First-principles data

Al2AsBi (P3m1), on the lattice of Al2AsSb
functional: PBE
average nearest-neighbor distance ⟨d$_{NN}$⟩: 2.531 Å
⟨d⟩ from the Bi site to its 4 NNs: 2.677 Å

MnGeO3 (R3), on the lattice of MnSnO3
functional: PBEsol
average nearest-neighbor distance ⟨d$_{NN}$⟩: 1.925 Å
⟨d⟩ from the Ge site to its 6 NNs: 2.095 Å

PdAuSn8 (C222), +1.6% uniaxial strain along [010], other dimensions held
functional: PBEsol
average nearest-neighbor distance ⟨d$_{NN}$⟩: 2.807 Å
minimum distance from Pd to its nearest neighbors: 2.796 Å
maximum first-shell Pd–neighbour separation r$_{max}$: 2.804 Å

CuGaCd (Pmmm), ε$_{biax}$ = -2.25% in the (001) plane, all other strains zero
functional: PBEsol
average nearest-neighbor distance ⟨d$_{NN}$⟩: 2.509 Å
minimum distance from Cu to its nearest neighbors: 2.428 Å
maximum first-shell Cu–neighbour separation r$_{max}$: 2.711 Å

ordered InP$_{0.5}$As$_{0.5}$ (P-4m2), ε$_{biax}$ = +3% in the (001) plane, all other strains zero
functional: PBE
average nearest-neighbor distance ⟨d$_{NN}$⟩: 2.667 Å
minimum distance from In to its nearest neighbors: 2.652 Å
maximum first-shell In–neighbour separation r$_{max}$: 2.711 Å

ordered Hg$_{0.5}$Zn$_{0.5}$Se (R3m), ε$_{biax}$ = +2.4% in the (11-20) plane, all other strains zero
functional: PBE
average nearest-neighbor distance ⟨d$_{NN}$⟩: 2.579 Å
minimum distance from Hg to its nearest neighbors: 2.708 Å
maximum first-shell Hg–neighbour separation r$_{max}$: 2.732 Å

ZrSiC$_2$ (P3m1), constrained to the TiSiC$_2$ lattice
functional: r2SCAN
average nearest-neighbor distance ⟨d$_{NN}$⟩: 1.905 Å
⟨d⟩ from the Zr site to its 4 NNs: 2.058 Å

In2AlAsSb2 (Imm2), -4.5% biaxial strain in the (001) plane, other dimensions held
functional: PBE
average nearest-neighbor distance ⟨d$_{NN}$⟩: 2.622 Å
minimum distance from As to its nearest neighbors: 2.487 Å
maximum first-shell As–neighbour separation r$_{max}$: 2.636 Å